Crystal & Case & Method & Remark & Shortest C–F bond length [angstrom] & Longest C-F bond distance [angstrom] & Bond length d(C-C) [angstrom] & Height above the topmost non-hydrogen atom of the adsorbate-free surface [angstrom] \\
\hline
amorphous SiO$_{2}$ with 4.1 OH groups/nm² & C atom (in a molecule with no bond to the surface; bonded to 3 F and C) of intact adsorbed CF3COOH, adsorbate coverage of 0.69 per nm² & r2SCAN+rVV10 & one small patch, and a learned potential made the glass; the surface is metastable, as it has a lower form & 1.33 & 1.34 & 1.55 & -1.0 \\